Calculated properties

MgSc2F8 (C2/m) was studied in r2SCAN, where its hole mass (at 12° from [10−1]) equals 2.9 m_e, its hole mass (along b) equals 3.6 m_e and its hole mass (at 20° from [101]) equals 7.1 m_e. Within r2SCAN, hexagonal CaLa2Au6 (P6/mmm) is found to have an elastic constant (C11) of 133 GPa, an elastic constant (C12) of 123 GPa, an elastic constant (C13) of 49.0 GPa, an elastic constant (C33) of 72.0 GPa and an elastic constant (C44) of 16.1 GPa. Within r2SCAN, MgMn3Rh3P4 (P-6m2) is found to have a nearest neighbours (Rh–P) of 2.31 Å, a nearest neighbours (Mn–P) of 2.48 Å and a nearest neighbours (Mg–P) of 2.80 Å. cubic Ni7Ge (Fm-3m) was studied in r2SCAN, where its unscreened plasma energy of free electrons equals 3.91 eV, its plasmonic quality −ε1/ε2 at 633 nm equals 0.44, its sunlight absorbed by an opaque piece equals 31 %, its daylight through a 10 nm film equals 22 % and its mean interband ε2 from 800 to 2500 nm equals 63. Within r2SCAN, tetragonal Sc2Cu2Sn (P4/mbm) is found to have a volume of 17.8 Å³ per atom. RbTl2BiBr6 (R3) was studied in r2SCAN+rVV10, where its electron mass (in the ab plane) equals 1.9 m_e and its electron mass (along c) equals 2.2 m_e. Within r2SCAN+rVV10, tetragonal Y5SnBi4 (I4/m) is found to have an interband ε2 (0.5 eV) of 25, an interband ε2 (0.75 eV) of 22, an interband ε2 (1 eV) of 17, an interband ε2 (1.25 eV) of 14, an interband ε2 (1.5 eV) of 11 and an interband ε2 (2 eV) of 9.1. Within r2SCAN+rVV10, monoclinic ordered Sn2Se0.5S2.5 (C2/m) (remark: metallic, and in good metals electrons carry most of the heat) is found to have a bulk over shear modulus of 1.83, a longitudinal sound speed of 3.24 km/s, a transverse sound speed of 1.82 km/s, a mean sound speed of 2.03 km/s, a Debye temperature of 205 K and a minimum lattice thermal conductivity of 0.44 W/(m K).